amorphous InGaZnO4 quenched at 270 K/ps, In atom (bonded to 5 O; 3.95 Å from the defect) at an O vacancy holding one H (charge -1; as H on metal; the missing O was bonded to 2 In and 1 Ga; nearest metals In at 1.8 Å, Ga at 2.1 Å, In at 2.4 Å, In at 3.5 Å and Ga at 3.5 Å) by HSE06 on r²SCAN geometries (remark: such values missed their lab check, which had only other elements; a learned potential made the glass; it may ionize in a larger cell; metals trap two of the electrons, and in HSE06 such forms are almost never as stable as charge +1) → ¹¹⁵In NMR quadrupolar coupling parameter C_Q 363 MHz